Calculated properties

crystal & system & functional & remark & result \\
\hline
bare TiN(100) & reaction [C4H9S]* + LaCp3 → C5H5* + [C4H9S]La(C5H5)2 (LaCp3 = tris(cyclopentadienyl)lanthanum) at a full inhibitor layer of butanethiol (bound by BuSH → C4H9S* + ½ H2; 5.6 per nm²), less one molecule per cell,, 1.78 nm² cell, gas at 10 Pa & transition-state theory on rev-vdW-DF2//r2SCAN+rVV10 & not checked against measurements; from a constrained structure, not a true saddle; in the adsorbed product the ligand only bridges to the surface; other bonds change too; the reference layer relaxed to a lower form; the separated products may be too high; the top may be a constrained point on the way into the layer; with estimated vibrations & log10 of the net rate per site in s⁻¹, ignoring competing reactions (150 °C) -16.5; log10 of the net rate per site in s⁻¹, ignoring competing reactions (250 °C) -13.5; log10 of the net rate per site in s⁻¹, ignoring competing reactions (350 °C) -11.5 \\
a-HfO$_2$ with an OH site density of 6.7 sites/nm² & reaction O-H* + HfCl4 → O-HfCl3* + HCl at a full inhibitor layer of isopropanol (bound by iPrOH + OH* → C3H7O* + H2O; 5.0 per nm²), 1.19 nm² cell & HSE06-D3(BJ)//r2SCAN+rVV10 & not checked against measurements; from a constrained structure, not a true saddle; one patch of a glass that a learned potential made & transition-state energy (relative to the separated reactants) 1.81 eV; activation barrier (from the adsorbed state) 2.39 eV; shift of the transition-state energy by the inhibitor (inhibited less uninhibited surface, each at its best site) 3.57 eV \\
2×1 reconstruction of the Si$_{0.5}$Ge$_{0.5}$ (100) surface terminated with one hydrogen per dimerized atom & reaction Si-H* + Hf(NEtMe)4 → Si-NEtMe* + HfH(NEtMe)3 (Hf(NEtMe)4 = tetrakis(ethylmethylamido)hafnium), 1.22 nm² cell & HSE06-D3(BJ)//r2SCAN+rVV10 & r2SCAN+rVV10 missed its lab check on barriers; a lower path may exist; crowded by its periodic images; one random arrangement of the alloy & activation barrier (from the adsorbed state) 0.92 eV; transition-state energy (relative to the separated reactants) -0.10 eV \\
clean (110) surface of tungsten & WF6 adsorbed on a full inhibitor layer of aniline (bound by aniline → C6H6N* + ½ H2; 2.7 per nm²), less one molecule per cell,, 1.48 nm² cell & rev-vdW-DF2//r2SCAN+rVV10 & not checked against measurements & molecular adsorption energy (negative if bound) -2.88 eV \\
amorphous Si$_2$N$_2$O surface terminated with 1.7 NH$_2$, 3.4 OH and 3.4 NH groups per nm² & reaction O-H* + Ru(PhEt)(Et-chd) → O-Ru(PhEt)(Et-chd·H)* (Ru(PhEt)(Et-chd) = (1-ethyl-1,4-cyclohexadiene)(ethylbenzene)ruthenium), 1.18 nm² cell & rev-vdW-DF2//r2SCAN+rVV10 & not checked against measurements; its edge-sharing tetrahedra may be unusually reactive; one patch of a glass that a learned potential made; the slab has a lower form & reaction energy (from the separated reactants to the adsorbed products) -0.27 eV \\
amorphous Si$_3$N$_4$ with surface densities of 4.3 NH$_2$ and 4.3 NH per nm² & reaction N-[C6H12BO2]* + Ru(EtCp)2 → N-Ru(EtCp)* + [C6H12BO2]EtCp (Ru(EtCp)2 = bis(ethylcyclopentadienyl)ruthenium) at a full inhibitor layer of pinacolborane (bound by HBpin + H* → BC6H12O2* + H2; 1.7 per nm²), less one molecule per cell,, 1.16 nm² cell, gas at 10 Pa & transition-state theory on optB88-vdW//r2SCAN+rVV10 & not checked against measurements; from a constrained structure, not a true saddle; its edge-sharing tetrahedra may be unusually reactive; one patch of a glass that a learned potential made; the final products' energy is unknown; the slab has a lower form; with estimated vibrations & log10 of the net rate per site in s⁻¹, ignoring competing reactions (150 °C) -58.5; log10 of the net rate per site in s⁻¹, ignoring competing reactions (250 °C) -45.8; log10 of the net rate per site in s⁻¹, ignoring competing reactions (350 °C) -38.6 \\
clean (0001) surface of cobalt & reaction RuCpEt(CO)2 → C9H9O2Ru* + H* (by C-H scission; RuCpEt(CO)2 = dicarbonyl(cyclopentadienyl)(ethyl)ruthenium), 0.84 nm² cell & optB88-vdW//r2SCAN+rVV10 & r2SCAN+rVV10 missed its lab check on barriers & activation barrier (from the adsorbed state) 0.34 eV; transition-state energy (relative to the separated reactants) -1.59 eV \\
clean (110) surface of molybdenum & reaction MoO2Cl2 → MoO2Cl2* (between the inhibitors) at a full inhibitor layer of butanethiol (bound by BuSH → C4H9S* + ½ H2; 5.9 per nm²), less one molecule per cell,, 1.54 nm² cell, gas at 10 Pa & transition-state theory on optB88-vdW//r2SCAN+rVV10 & not checked against measurements; from a constrained structure, not a true saddle; the adsorbed precursor is ionized, so this holds only at about one per cell; the top may be a constrained point on the way into the layer; with estimated vibrations & log10 of the rate constant of the reaction from the adsorbed state in s⁻¹ (400 °C) 9.6 \\
clean (111) surface of copper & MoO2Cl2 adsorbed on a full inhibitor layer of acetic acid (bound by AcOH → C2H3O2* + ½ H2; 6.7 per nm²), less one molecule per cell,, 1.48 nm² cell, gas at 10 Pa & transition-state theory on rev-vdW-DF2//r2SCAN+rVV10 & not checked against measurements; a small barrier may precede the bound state; the inhibitors move aside, over an unknown barrier; with estimated vibrations & log10 of the equilibrium fractional coverage by the intact molecule, ignoring reactions (400 °C) -6.8 \\
methylated amorphous SiO2 (a model of SiOCH), with 2.8 Si-CH3 and 1.4 OH per nm² & reaction OH* + Si(nBu)(OH)3 → C4H11O3Si* + H2O (Si(nBu)(OH)3 = butyltrihydroxysilane), 1.45 nm² cell & ωB97M-V//r2SCAN+rVV10 with a CCSD(T) cluster correction & not checked against measurements; one patch of a glass that a learned potential made; the slab may have a lower form & reaction energy (from the separated reactants to the adsorbed products) -0.99 eV; reaction energy (from the separated reactants to the separated products) -0.71 eV; desorption energy of the gaseous product 0.28 eV \\
(0001) face of ruthenium with atomic oxygen adsorbed in one of every four hcp hollows (2×2 periodicity) & reaction [C6H6N]H* + Ru(EtCp)2 → [C6H6N]Ru(EtCp)* + EtCpH (Ru(EtCp)2 = bis(ethylcyclopentadienyl)ruthenium) at a full inhibitor layer of aniline (bound by aniline → C6H6N* + ½ H2; 4.0 per nm²), 1.76 nm² cell, gas at 10 Pa & transition-state theory on r2SCAN+rVV10 & not checked against measurements; from a constrained structure, not a true saddle; with estimated vibrations & log10 of the prefactor of the reaction from the adsorbed state in s⁻¹ (250 °C) 14.1; log10 of the rate constant of the reaction from the adsorbed state in s⁻¹ (250 °C) -36.7 \\
amorphous WO$_3$ with 4.1 OH/nm² (model of the native oxide on W) & reaction Mo(PhEt)2 → C16H19Mo* + H* (by C-H scission; Mo(PhEt)2 = bis(ethylbenzene)molybdenum), 1.46 nm² cell & rev-vdW-DF2//r2SCAN+rVV10 & r2SCAN+rVV10 missed its lab check on barriers; a lower path may exist; an electron probably moves on adsorption; one patch of a glass that a learned potential made; the adsorbed molecule is an ion & activation barrier (from the adsorbed state) 3.30 eV \\
hydroxylated h-La$_2$O$_3$(0001) with 10.0 OH nm⁻² & MoO2Cl2 adsorbed, 1.20 nm² cell, gas at 10 Pa & transition-state theory on r2SCAN+rVV10 & not checked against measurements; includes a surface proton's move; the slab has a lower form; the surface has many forms, and lower ones may exist & log10 of the equilibrium fractional coverage by the intact molecule, ignoring reactions (250 °C) 0.0 \\
a-TiO$_2$, 4.1 OH·nm⁻², with O-Ru(C$_5$H$_5$)(CO)$_2$* from CpRu(CO)2Et (O-H* + RuCpEt(CO)2 → O-Ru(C$_5$H$_5$)(CO)$_2$* + C$_2$H$_6$) & reaction Ru(C5H5)(CO)2* + H2 → RuH(C5H5)(CO)2* + H* (with that H on an atom that held the fragment), 1.46 nm² cell & rev-vdW-DF2//r2SCAN+rVV10 & not checked against measurements; a product has no bond to the surface, and might desorb; one patch of a glass that a learned potential made; other bonds change too & reaction energy (from the separated reactants to the adsorbed products) -0.50 eV \\
wurtzite CoO(0001) with 5.7 bridging OH per nm² (a model of cobalt's native oxide) & bis(ethylcyclopentadienyl)ruthenium adsorbed on a full inhibitor layer of 3-hexyne (bound by hexyne + H* → C6H11*; 2.8 per nm²), 1.40 nm² cell & transition-state theory on optB88-vdW//r2SCAN+rVV10 & not checked against measurements; this method nearly closes the oxide's gap; with estimated vibrations & Arrhenius activation energy of molecular desorption (250 °C) 0.75 eV; log10 of the rate constant of molecular desorption in s⁻¹ (150 °C) 9.3; log10 of the rate constant of molecular desorption in s⁻¹ (250 °C) 11.0; log10 of the rate constant of molecular desorption in s⁻¹ (350 °C) 12.2 \\
2×1 reconstruction of Si(100) saturated with one H per dimer atom, compared against amorphous SiO$_2$ carrying 4.1 OH per nm² & initial uptake of tetraisopropoxohafnium with no inhibitor, precursor at 10 Pa & transition-state theory on rev-vdW-DF2//r2SCAN+rVV10 (no better than guessing on published processes) & this method missed its lab check on sticking probabilities; first steps on ideal surfaces, not a film's selectivity; one patch of a glass that a learned potential made; the limits are for a further step that takes 1 s or no time; the slab has a lower form; this approach missed its lab check on selectivity & lower limit of log10 of the uptake rate on H-terminated Si over that on SiO2 (150 °C) -12.0; upper limit of log10 of the uptake rate on H-terminated Si over that on SiO2 (150 °C) -10.9 \\